crystal  space group  case  functional  remark  result
silver thiogallate (AgGaS₂)  Pmn2₁  (100) slab, 7.8 Å film  HSE06  -  mean distance to the nearest neighbour 2.280 Å; distance between the film's outermost nuclei 6.873 Å; shortest distance between two atoms 2.145 Å
SrRhZn  P4/nmm  (100) surface, 9.0 Å film  r2SCAN  doubtful  density of states within about 0.2 eV of the Fermi level 0.311 states/eV per atom
CoNiSnSb  Pmma  -  AM05  doubtful: it includes the strain energy of another functional's geometry  energy of formation -0.24 eV/atom
RhCo₃Pt₂  P-3m1  (10-10) slab, 9.2 Å film  r2SCAN  -  net moment 1.28 μB/atom
Hf₃Ge  P1  Ga_Ge center, 1 in 8  PET-MAD-S 1.6 (machine-learned potential)  -  substitution energy 0.80 eV
Ba5As2  C2/c  -  vdW-DF3-opt2  -  density of states within about 0.4 eV of the Fermi level 0.968 states/eV per atom
Zn₃In  -  (001) slab, about 8 Å thick, with Al for the outermost In  HSE06  -  density of states within about 0.2 eV of the Fermi level 0.247 states/eV per atom
Lu2Ni2In  P4/mbm  -  r2SCAN  -  lattice constant a 7.259 Å; lattice constant c 3.522 Å; density 10.42 g/cm³; mean distance to the nearest neighbour 2.662 Å; shortest distance between two atoms 2.452 Å
ScZr₂Fe  Pnma  -  PBEsol  -  bulk modulus 101 GPa
Cs2PbCrCl6  I4/m  Sn substituting for Pb, 1 in 4  PBEsol  -  substitution energy 0.27 eV
Ta₂MoCN₂  Pm  -  PBEsol+DMFT  -  largest lasting moment of a d shell in the paramagnet 0.047 μB; largest instantaneous moment of a d shell 1.693 μB; mass enhancement of the quasiparticles 1.049
NaLa₂NbO₆  R3  Ba_La center (site 2 of 2), 1 in 6  PBEsol  -  lattice constant a 5.826 Å; lattice constant c 14.51 Å; mean distance from the doped site to its 6 nearest neighbours 2.694 Å; change in volume per atom 1.356 %
ErCoIn5  P4/mmm  Cu substituting for Co, 1 in 4  r2SCAN  doubtful  density of states within about 0.4 eV of the Fermi level 0.663 states/eV per atom; spin polarisation near the Fermi level -41.88 %; net spin moment of the cell 10.71 μB
Ga₄BAs₅  I-4  Bi_As center (next to 4 Ga), 1 in 15  PBEsol  -  substitution energy 1.24 eV
TaPt₂  -  (001) slab, about 10 Å thick  r2SCAN  -  density of states within about 0.2 eV of the Fermi level 0.522 states/eV per atom
Nb₃V₅  Cmmm  -  PBEsol  -  density of states within about 0.2 eV of the Fermi level 1.368 states/eV per atom
YMnGe  Pnma  -  r²SCAN+rVV10  -  density of states within about 0.4 eV of the Fermi level 0.619 states/eV per atom; largest spin moment on one atom 3.931 μB
strontium carbonate (SrCO₃)  P2₁/m  (010) slab, 5.1 Å film  HSE06  -  electron affinity 1.81 eV
CsLiFeS₂  Cmme  As_S center, 1 in 12  N12  doubtful: it includes the strain energy of another functional's geometry  substitution energy 1.86 eV
Ti₂WMn₃  P4/mmm  Fe_Mn center (8-fold site), 16.7% Fe  MS0  -  net spin moment of the cell 0.001 μB; largest spin moment on one atom 0.007 μB
Zn₂Cr₃AlSe₈  R-3m  neutral Cuᵢ center, 28-atom cell  HSE06  -  calculated widest gap near the Fermi level 1.096 eV; calculated gap between filled and empty levels 0.000 eV; net spin moment of the cell 19 μB; largest spin moment on one atom 3.321 μB
beta-tungsten diphosphide  -  Sc_W center, 1 in 12  r2SCAN  -  density of states within about 0.4 eV of the Fermi level 0.210 states/eV per atom
IrAl₂  Cmcm  -  MACE-MPA-0 (machine-learned potential)  -  lowest optical phonon at the zone centre (negative if imaginary) 67.24 cm⁻¹
InGa₃AsSb₃  Pmm2  neutral Vac_Sb center (site 2 of 3), 32-atom cell  r2SCAN  -  mean outward shift of the defect site's first shell of neighbours -0.224 Å; largest shift of a host atom 0.656 Å